Calculated properties

| crystal | space group | system | method | remark | result |
|---|---|---|---|---|---|
| bixbyite indium(III) oxide | - | Ag_In center, C2-symmetric In site, neutral, 1e20 defects/cm³ | HSE06 (partly with r²SCAN force constants) + T-matrix and Boltzmann transport | the same calculation in r2SCAN missed its lab check; the change in the bonds probably reaches beyond the atoms calculated | lattice thermal conductivity at 300 K with a boundary scattering length of 20 nm 3.65 W/m-K; lattice thermal conductivity at 300 K with a boundary scattering length of 100 nm 5.97 W/m-K; lattice thermal conductivity at 300 K with a boundary scattering length of 1000 nm 9.86 W/m-K |
| 3C-silicon carbide | #216 | As_i center, charge +1, 2 unpaired electrons, no free-carrier scattering, 1e20 defects/cm³ | HSE06 (partly with r²SCAN force constants) + T-matrix and Boltzmann transport | the same calculation in r2SCAN missed its lab check on dopants that give free carriers; the defect's scattering is probably a little low; leaves out scattering by the defect's spin or reorientation; may not be converged in the phonon mesh; rough, as a distortion around the defect is nearly unstable | lattice thermal conductivity at 300 K with defect scattering from force-constant changes only (defect mass neglected) 178 W/m-K |
| c-boron nitride | - | C_i center, charge +1, 1 unpaired electron, no free-carrier scattering, 1e20 defects/cm³ | PBEsol (partly with r²SCAN force constants) + T-matrix and Boltzmann transport | the same calculation in r2SCAN missed its lab check on dopants that give free carriers; the defect's scattering is probably a little low; leaves out scattering by the defect's spin or reorientation; from a small supercell, whose images affect the defect strongly | lattice thermal conductivity at 300 K with defect scattering from force-constant changes only (defect mass neglected) 396 W/m-K |
| wurtzite zinc oxide | - | La_Zn center, charge +1, no free-carrier scattering, 1e20 defects/cm³, averaged over directions | HSE06 (partly with r²SCAN force constants) + T-matrix and Boltzmann transport | the same calculation in r2SCAN missed its lab check on dopants that give free carriers | lattice thermal conductivity at 300 K with defect scattering from the mass difference only 41.0 W/m-K |
| zinc-blende AlAs | F-43m | F on As's site, neutral, F relaxed off the site, like an interstitial beside a vacancy, 1e20 defects/cm³ | HSE06 (partly with r²SCAN force constants) + T-matrix and Boltzmann transport | the same calculation in r2SCAN missed its lab check | lattice thermal conductivity at 300 K with defect scattering from the mass difference only 61.1 W/m-K; κ_lat at 300 K with the defect modeled as a pure force-constant perturbation 27.4 W/m-K |
| beta-Si3N4 | P63/m | vacancy on N's site, 2c (on the threefold axis) N site, charge +1, no free-carrier scattering, 1e20 defects/cm³, averaged over directions | r²SCAN + T-matrix and Boltzmann transport | this method missed its lab check on dopants that give free carriers; the defect's scattering is probably a little low; this method makes the pure crystal's conductivity far too high; a lower structure may have been missed; this charge state may not be the stable one | lattice thermal conductivity at 300 K with a boundary scattering length of 20 nm 18.8 W/m-K; lattice thermal conductivity at 300 K with a boundary scattering length of 100 nm 37.9 W/m-K; lattice thermal conductivity at 300 K with a boundary scattering length of 1000 nm 68.0 W/m-K |
| zinc blende indium phosphide | - | Y_In center, neutral, 1e20 defects/cm³ | PBEsol (partly with r²SCAN force constants) + T-matrix and Boltzmann transport | the same calculation in r2SCAN missed its lab check | lattice thermal conductivity at 300 K with defect scattering from the mass difference only 44.1 W/m-K; κ_lat at 300 K with the defect modeled as a pure force-constant perturbation 21.4 W/m-K |
| monoclinic gallium(III) oxide | - | Y_Ga center, octahedral Ga site, neutral, 1e20 defects/cm³, axes b < c < a | r²SCAN + T-matrix and Boltzmann transport | this method missed its lab check | lattice thermal conductivity κ_lat in the [100] direction at 300 K 11.8 W/m-K; κL along b at 300 K 19.1 W/m-K; lattice thermal conductivity perpendicular to the ab plane at 300 K 14.8 W/m-K |
| monoclinic hafnia | #14 | Si_Hf center, charge -2, no free-carrier scattering, averaged over directions | r²SCAN + T-matrix and Boltzmann transport | this method missed its lab check on dopants that give free carriers; the defect's scattering is probably a little low; the host's anharmonic force constants fit less well than usual | lattice thermal conductivity (LTC) with 1 × 10^17 defects/cm^3 at T = 300 K 13.0 W/m-K; lattice thermal conductivity (LTC) with 1 × 10^18 defects/cm^3 at T = 300 K 13.0 W/m-K; κ_lat(300 K) at a defect concentration of 1×10¹⁹ cm⁻³ 12.7 W/m-K; lattice contribution to the thermal conductivity at 300 K with 1 × 10²⁰ defects per cm³ 10.6 W/m-K; phonon thermal conductivity at 300 K and a defect density of 1 × 10²¹ cm⁻³ 5.50 W/m-K |
| alpha-Al2O3 | R-3c | Si on O's site, charge +4, Si relaxed off the site, like an interstitial beside a vacancy, no free-carrier scattering, 1e20 defects/cm³, averaged over directions | PBEsol (partly with r²SCAN force constants) + T-matrix and Boltzmann transport | the same calculation in r2SCAN missed its lab check on dopants that give free carriers | lattice thermal conductivity at 300 K with defect scattering from the mass difference only 35.8 W/m-K |
| AlSb (aluminum antimonide) | #216 | Cu_Al center, charge -2, no free-carrier scattering, 1e20 defects/cm³ | r²SCAN + T-matrix and Boltzmann transport | this method missed its lab check on dopants that give free carriers; the defect's scattering is probably a little low | lattice thermal conductivity at 300 K with a boundary scattering length of 20 nm 4.83 W/m-K; lattice thermal conductivity at 300 K with a boundary scattering length of 100 nm 11.2 W/m-K; lattice thermal conductivity at 300 K with a boundary scattering length of 1000 nm 23.1 W/m-K |
| cubic BAs | F-43m | interstitial Zn, charge +2, no free-carrier scattering, 1e20 defects/cm³ | r²SCAN + T-matrix and Boltzmann transport | this method missed its lab check on dopants that give free carriers | lattice thermal conductivity at 300 K with defect scattering from force-constant changes only (defect mass neglected) 174 W/m-K |
| zinc blende aluminum phosphide | #216 | S_P center, charge +1, no free-carrier scattering, 1e20 defects/cm³ | PBEsol (partly with r²SCAN force constants) + T-matrix and Boltzmann transport | the same calculation in r2SCAN missed its lab check on dopants that give free carriers; the defect's scattering is probably a little low | lattice thermal conductivity at 300 K with a boundary scattering length of 20 nm 11.5 W/m-K; lattice thermal conductivity at 300 K with a boundary scattering length of 100 nm 27.0 W/m-K; lattice thermal conductivity at 300 K with a boundary scattering length of 1000 nm 53.7 W/m-K |
| wurtzite beryllium oxide | #186 | V_O, charge +2, no free-carrier scattering, averaged over directions | HSE06 (partly with r²SCAN force constants) + T-matrix and Boltzmann transport | the same calculation in r2SCAN missed its lab check on dopants that give free carriers; the defect's scattering is probably a little low; a lower structure may have been missed; this charge state may not be the stable one | lattice thermal conductivity (LTC) with 1 × 10^17 defects/cm^3 at T = 300 K 382 W/m-K; lattice thermal conductivity (LTC) with 1 × 10^18 defects/cm^3 at T = 300 K 376 W/m-K; κ_lat(300 K) at a defect concentration of 1×10¹⁹ cm⁻³ 326 W/m-K; lattice contribution to the thermal conductivity at 300 K with 1 × 10²⁰ defects per cm³ 169 W/m-K; phonon thermal conductivity at 300 K and a defect density of 1 × 10²¹ cm⁻³ 54.4 W/m-K |
| hexagonal gallium nitride | - | Rh_Ga center, charge +2, no free-carrier scattering, averaged over directions | HSE06 (partly with r²SCAN force constants) + T-matrix and Boltzmann transport | the same calculation in r2SCAN missed its lab check on dopants that give free carriers; the defect's scattering is probably a little low; from a small supercell, whose images affect the defect strongly | lattice thermal conductivity (LTC) with 1 × 10^17 defects/cm^3 at T = 300 K 238 W/m-K; lattice thermal conductivity (LTC) with 1 × 10^18 defects/cm^3 at T = 300 K 235 W/m-K; κ_lat(300 K) at a defect concentration of 1×10¹⁹ cm⁻³ 212 W/m-K; lattice contribution to the thermal conductivity at 300 K with 1 × 10²⁰ defects per cm³ 136 W/m-K; phonon thermal conductivity at 300 K and a defect density of 1 × 10²¹ cm⁻³ 63.7 W/m-K |
| zinc-blende BP | F-43m | Ge on P's site, charge -1, no free-carrier scattering, 1e20 defects/cm³ | HSE06 (partly with r²SCAN force constants) + T-matrix and Boltzmann transport | the same calculation in r2SCAN missed its lab check on dopants that give free carriers | lattice thermal conductivity at 300 K with defect scattering from the mass difference only 229 W/m-K; κ_lat at 300 K with the defect modeled as a pure force-constant perturbation 464 W/m-K |